Formula	Space group	System	Functional	Remark	ε(0)
tetragonal ordered Ba$_{0.25}$Ca$_{0.75}$Se	P4/mmm	2 GPa	r²SCAN	-	13.2
GaPS2Se2	C2	on the lattice of InPS2Se2	GGA-PBEsol	-	9.4
AuS2Br	C2221	-	r2SCAN+D4	doubtful	9.7
cubic SrLu$_2$S$_4$	Fd$\bar{3}$m	-	r²SCAN	-	11.7